DFT results

Compound	System	Method	Remark	Mean ICOHP of the intact back bonds to Si before the modification (surface Si bonded to 1 I of the added atoms) [eV]	Mean ICOHP of the intact back bonds to Si after the modification (surface Si bonded to 1 I of the added atoms) [eV]
partially I-substituted Si(111):H (one H per top Si atom, 2.6 H nm⁻² exchanged for I)	surface unit cell of 1.15 nm²	r2SCAN+rVV10	from a provisional projection	-5.55	-5.54